First-principles data

Within PET-OMat-S (machine-learned potential), tetragonal WFe2Al (I4/mmm) (remark: doubtful) is found to have a formation energy of -0.22 eV per atom.